La3Hg2 [I4/mmm] / GGA-PBEsol / B_0: 38 GPa